First-principles data

the reaction Ta((CH3)3CN)(N(CH3)2)2* → Ta((CH3)3CN)(N(CH3)2)* + N(CH3)2* on Al-terminated Al3Ta(110) was studied in RPBE//rev-vdW-DF2 (remark: this method puts whole depositions too far uphill), where its reaction energy (each species adsorbed separately) equals -0.49 eV.
the elementary step CHCHCHCHC* + O* → CCHCHCHC* + OH* on Rh(111) was studied in harmonic transition-state theory on RPBE//rev-vdW-DF2, where its log10 of the forward rate constant in s⁻¹ (200 °C, per site at unit coverages) equals 0.3, its log10 of the forward rate constant in s⁻¹ (300 °C, per site at unit coverages) equals 2.7, its log10 of the forward rate constant in s⁻¹ (400 °C, per site at unit coverages) equals 4.4 and its log10 of the backward rate constant in s⁻¹ (300 °C, per site at unit coverages) equals 1.8.
Within HISS, Na on Hf's site in monoclinic HfO2 in P21/c (net spin 1 μB at charge 0 and 0 μB at charge -1, in a metastable form at charge -1) (remark: the host also self-traps holes; such values missed their lab check) is found to have a vertical emission energy if radiative (hole capture at charge -1) of 0.40 eV and a vertical photoionization energy (hole release from charge 0) of 3.97 eV.
Within r²SCAN+rVV10, Cs adatom on a free-standing 1H-WSe$_{2}$ monolayer containing a single top-layer Se vacancy (remark: this method missed its lab check) is found to have a binding energy (at its deepest site, against the free atom, positive if bound) of 2.68 eV, an energy relative to the free atom (at the transition state for passing through) of 7.93 eV, an energy relative to bulk Cs (at its deepest site) of -1.90 eV, an energy relative to bulk Cs (at the transition state for passing through) of 8.71 eV, an energy relative to an adatom on the pristine sheet (at its deepest site) of -1.22 eV and an energy relative to an adatom on the pristine sheet (at the transition state for passing through) of 9.39 eV.
the reaction Co(CO)3(NO)* → Co(CO)3* + NO* on Si-terminated CoSi2(111) precovered with 16.1 Si per nm² (1.12 nm² cell) was studied in r²SCAN+rVV10//rev-vdW-DF2 (remark: the same calculation in rev-vdW-DF2 missed its lab check on clean surfaces' barriers; the clean surface's value is doubtful; it binds differently on the clean surface), where its energy of the transition state less that on the clean surface, both relative to the gas equals 0.05 eV.
The (Va$_\text{Al}$–Va$_\text{O}$) defect complex in rhombohedral perovskite lanthanum aluminium oxide (lowest formation energy configuration for each q) was studied in HSE06 (remark: rough, as the host's stress is far from linear; the supercell may bias an open shell's anisotropy; it may have changed its form; not checked against measurements), where its transition level above the valence band top at -2% biaxial strain in the (001) plane (-1/-2) equals 4.307 eV.
an isolated neutral He–Ba atom pair (spin-polarized (unrestricted), lowest state found) was studied in scalar-relativistic ωB97M-V (remark: unlike r2SCAN's), where its net number of unpaired spins (0.1 Å apart) equals 0.00, its net number of unpaired spins (0.2 Å apart) equals 0.00, its net number of unpaired spins (0.25 Å apart) equals 0.00, its net number of unpaired spins (0.3 Å apart) equals 0.00, its net number of unpaired spins (0.7 Å apart) equals 0.00 and its net number of unpaired spins (0.8 Å apart) equals 0.00.
The reaction O-H* + Hf(NMe2)4 → O-Hf(NMe2)3* + HNMe2 (Hf(NMe2)4 = tetrakis(dimethylamido)hafnium) at a full inhibitor layer of butylphosphonic acid (bound by BuPO3H2 + OH* → PC4H10O3* + H2O; 5.4 per nm²), less one molecule per cell, on a-Al$_{2}$O$_{3}$ slab with 7.2 surface OH per nm² (surface cell area 1.11 nm²) was studied in optB88-vdW//r²SCAN+rVV10 (remark: not checked against measurements; from a constrained structure, not a true saddle; one patch of a glass that a learned potential made; the reference layer relaxed to a lower form; the slab has a lower form), where its transition-state energy (relative to the separated reactants) equals 4.98 eV and its activation barrier (from the adsorbed state) equals 6.21 eV.
Zr on Li's site in ferroelectric LiTaO3 in R3c (with the pure elements as reservoirs) was studied in r²SCAN with HSE06 band edges (remark: not checked against measurements), where its formation energy with Fermi level in mid gap equals -4.50 eV and its most stable charge with Fermi level in mid gap equals 3 e.
Within r²SCAN, an In atom (neighbours O at 2.15, 2.16, 2.25, 2.34 and 2.42 Å; H at 1.79 Å; nearest metal Zn at 3.06 Å; 1.79 Å from the defect) at an O vacancy holding one H (charge -1; as H on metal; the missing O was bonded to 1 In, 1 Ga and 1 Zn; nearest metals In at 1.8 Å, Zn at 1.9 Å, Ga at 2.1 Å, In at 2.7 Å and In at 3.5 Å) in glassy InGaZnO$_{4}$ (remark: such values missed their lab check, which had only other elements; a learned potential made the glass; it may ionize in a larger cell; metals trap two of the electrons, and in HSE06 such forms are almost never as stable as charge +1) is found to have a quadrupole coupling C_Q of ¹¹⁵In of -223 MHz and a field-gradient asymmetry η of 0.53.
the oxidation of the Si-Si bond in the silicon cluster model Si(SiH$_{3}$)$_{2}$F-SiH$_{3}$ by H$_{2}$O$_{2}$ in aqueous solution (3 extra explicit H2O, [etchant] = 1 M, multistep oxidation pathway) was studied in PBE0-D3(BJ)/SMD//B3LYP-D4 (remark: this method missed its lab check; in ωB97M-V/SMD it lies below a neighboring minimum, so is no barrier from that side), where its Gibbs energy of the first transition state relative to the separated reactants (Si-O forms and H transfer, 25 °C) equals 43.8 kJ/mol.
As$_\text{Ti}$ in tetragonal lead(II) titanate in P4mm, tetragonal was studied in HSE06 (remark: the host's gap is unsure; this method missed its lab check), where its transition level above valence band (+1/-1) equals 1.86 eV and its transition level below conduction band (+1/-1) equals 1.29 eV.
Within transition-state theory with Eckart tunneling on r²SCAN-D4//ωB97X-D3(BJ), the homogeneous gas reaction in which Ru(CO)$_{3}$ oxidatively adds CH$_{3}$CH$_{2}$I to afford Ru(C$_{2}$H$_{5}$)I(CO)$_{3}$ (remark: the same calculation in ωB97M-V missed its lab check on rates; a lower saddle may exist; part of the path wasn't followed, so the barrier may be higher; overstated, as the saddle lies below the reactants; may be far slower at low pressure; backside and radical paths weren't searched) is found to have a log10 of the rate constant in cm³ molecule⁻¹ s⁻¹ (100 °C, high-pressure limit) of -9.6, a log10 of the rate constant in cm³ molecule⁻¹ s⁻¹ (200 °C, high-pressure limit) of -9.6, a log10 of the rate constant in cm³ molecule⁻¹ s⁻¹ (300 °C, high-pressure limit) of -9.6 and a log10 of the rate constant in cm³ molecule⁻¹ s⁻¹ (400 °C, high-pressure limit) of -10.0.
the gas-phase dissociative electron attachment e⁻ + HfCpH2 → HfH2⁻ + Cp was studied in ωB97M-V//ωB97X-D3(BJ) (remark: not checked against measurements), where its thermochemical threshold energy at 0 K equals 4.22 eV.
Within optB88-vdW//rev-vdW-DF2, the decomposition CH$_{2}$OH* → HCHO* + H* over Ni-terminated δ-Ni$_{2}$Si(100), indexed with b < a < c (remark: the same calculation in rev-vdW-DF2 missed its lab check) is found to have an activation barrier from the adsorbed reactant of 0.80 eV.
two H sitting in one O vacancy of amorphous Ga-Zn oxide having Ga:Zn = 2:1 (E$_{F}$ = E$_{C}$, 8 sampled sites capable of trapping electrons) was studied in HISS (remark: a learned potential made the glass; not checked against measurements), where its share of sites whose stable charge is 0 equals 100 %.
a freestanding (10$\bar{1}$0)-oriented film of wurtzite ZnO (P63mc, 6 cation layers thick) (cell: 2×1, cell area: 34 Å², H$_{2}$O uptake: 2 per face per cell) was studied in one-shot HSE06 on r²SCAN+rVV10 orbitals and geometries (remark: not checked against measurements; sensitive to the arrangement of H; the k-mesh can miss a band edge), where its ionisation energy (mean of both faces) equals 6.88 eV, its electron affinity (mean of both faces) equals 3.99 eV and its calculated band gap (counting any surface states) equals 2.89 eV.
Within r²SCAN+rVV10, Mg-substituted wurtzite BeO (41.7% cation-site substitution) (zero pressure, one Be$_{28}$Mg$_{20}$O$_{48}$ SQS, single-domain state) (remark: not checked against measurements) is found to have a piezoelectric constant d33,f of a clamped film (along c) of 9.13 pm/V.
Within TASK on r²SCAN geometries, InGaZnO4 (R3m) with Ge on 6.25% of the Zn sites (7.7×10²⁰ cm⁻³) (crystal with Ga and Zn in separate layers, periodic array of neutral dopants, at the undoped r2SCAN lattice, no spin-orbit coupling) (remark: the same calculation in HSE06 missed its lab check) is found to have a calculated change in the band gap on doping (between the host-like band edges) of -0.087 eV.
Within transition-state theory on rev-vdW-DF2//r²SCAN+rVV10, HfCl4 adsorbed on a full inhibitor layer of butyltrihydroxysilane (bound by Si(nBu)(OH)3 → SiC4H11O3* + ½ H2; 5.4 per nm²) on clean W(110) (lateral cell area 1.48 nm², under 10 Pa of gas) (remark: not checked against measurements; with estimated vibrations) is found to have a log10 of the equilibrium fractional coverage by the intact molecule, ignoring reactions (250 °C) of -10.1.
RuO4 adsorbed on a full inhibitor layer of methanesulfonic acid (bound by MeSO3H → CH3SO3* + ½ H2; 5.7 per nm²) on bare Ru(0001) (1.57 nm² cell) was studied in r²SCAN+rVV10 (remark: the adsorbed precursor is ionized, so this holds only at about one per cell), where its shortest distance from the molecule's O to an inhibitor's H equals 2.15 Å, its height of the precursor's Ru above the undisturbed layer's top heavy atom equals 2.3 Å and its net Bader charge of the adsorbed molecule equals -0.78 e.
an Ge atom inserted into amorphous Ta$_{2}$N (atom relaxed after insertion at the largest voids, unweighted mean over sites) was studied in r²SCAN (remark: a learned potential made the glass), where its Bader charge of Ge (at rest) equals -1.06 e, its Bader volume of Ge (at rest) equals 18.8 Å³, its magnetic moment of Ge (at rest) equals 0.0 μB and its distance from Ge to its nearest atom (at rest) equals 2.55 Å.
Within scalar-relativistic LDA, an isolated neutral Si–Mn atom pair (lowest electronic state found, head-on collision, vs. center-of-mass energy) (remark: not checked against measurements) is found to have a distance of closest approach (at 1 eV) of 1.577 Å, a distance of closest approach (at 3 eV) of 1.502 Å, a distance of closest approach (at 10 eV) of 1.338 Å, a distance of closest approach (at 30 eV) of 1.127 Å, a distance of closest approach (at 100 eV) of 0.889 Å and a distance of closest approach (at 300 eV) of 0.670 Å.
Within ωB97M-V//PBE0-D3(BJ), the gas-phase reaction SbMe2(SiH3) → SbMe2 + SiH3 is found to have a bond dissociation enthalpy at 298 K of 242.7 kJ/mol, a Gibbs energy of reaction at 298 K and 1 bar of 197 kJ/mol, a Gibbs energy of reaction at 500 K and 1 bar of 165 kJ/mol and a Gibbs energy of reaction at 700 K and 1 bar of 134 kJ/mol.
Within TASK on r²SCAN+rVV10 geometries, As-substituted 2H-MoSe$_{2}$ (P63/mmc, 1.56% of Se replaced, N_As = 5.0×10²⁰ cm⁻³) (bulk layered structure, periodically repeated neutral impurities, r2SCAN+rVV10 lattice of the pure host, spin-orbit coupling not included) (remark: the same calculation in HSE06 missed its lab check; the sampled k-points may miss some valleys) is found to have an optical effective mass (undoped host with as many holes in jellium) of 0.950 m_e and a unscreened plasma energy (undoped host with as many holes in jellium) of 0.856 eV.
ZnO (space group P63mc) doped with 1.2×10²¹ cm⁻³ Ga (2.78% of the Zn sublattice) (regularly spaced neutral dopants, constrained to the pristine r2SCAN cell, no SO coupling) was studied in HSE06 on r²SCAN geometries (remark: this method missed its lab check), where its optical effective mass along c (undoped host with as many electrons in rigid bands) equals 0.435 m_e and its optical effective mass perpendicular to c (undoped host with as many electrons in rigid bands) equals 0.453 m_e.
the symmetrical tilt grain boundary (10$\bar{1}$2)[1$\bar{2}$10] in hcp titanium was studied in GGA-PBEsol (remark: the same calculation in r2SCAN missed its lab check), where its grain boundary energy equals 0.339 J/m².
polar orthorhombic (Pca21) Hf$_{0.5}$Zr$_{0.5}$O$_{2}$ with Ca on 3.12% of the cation sites and compensating vacancies on 1.56% of the O sites ((111) film, -1% biaxial strain, one Zr$_{16}$Hf$_{15}$CaO$_{63}$ SQS) was studied in LDA (remark: not checked against measurements), where its lattice constant a equals 5.175 Å, its lattice constant b equals 4.989 Å and its lattice constant c equals 5.019 Å.
Within RPBE ΔSCF on r²SCAN+rVV10 geometries, a surface Ru atom (bonded to 6 Al and 4 Ru, and to C and Pt of the adsorbate; 0.2 Å above the adsorbate-free surface's top heavy atom) beside reacted Pt(MeCp)Me3 (split into C8H12Pt (on Al and Ru), CH3 (on Al and Ru) and H (on Ru)) on clean (110) surface of RuAl (coverage 1.00 × 10¹⁴ cm⁻²) (remark: its lab check passed, but had no case like this; other products may be lower) is found to have a core-level Ru 3d5/2 binding-energy shift (relative to the substrate's own line) of 0.30 eV.
Within DD-PBE0 on HSE06 geometries, the (H$_\text{i}$–O$_\text{i}$) defect complex in zincblende SiGe in F$\bar{4}$3m, cubic (an ordered alloy, charge 0, spin 1/2, about Cs symmetry, nucleus: Si with 4 Ge at 2.38 to 2.40 Å, 2.38 Å from the atom with the most spin) (remark: this charge is never the stable one; the isotropic part lacks core polarization) is found to have an isotropic ²⁹Si hyperfine coupling a of -25.7 MHz and an axial ²⁹Si hyperfine coupling b (A∥ = a + 2b) of -4.18 MHz.
H interstitial inside the layer of free-standing monolayer 2H-MoSe$_{2}$ was studied in HSE06, where its most stable charge with Fermi level in mid gap equals 1 e, its highest stable charge equals 1 e and its lowest stable charge equals 0.00 e.
Ta3B2 in P4/mbm ((001) top surface, current along [100], single crystal with fully diffuse surfaces) was studied in r²SCAN + a Boltzmann size-effect model (remark: not checked against measurements; its bulk resistivity comes from a calculation that missed its lab check), where its square-wire resistivity at 295 K (5 nm wide) equals 58.1 μΩ cm, its square-wire resistivity at 295 K (10 nm wide) equals 34.4 μΩ cm and its square-wire resistivity at 295 K (20 nm wide) equals 22.3 μΩ cm.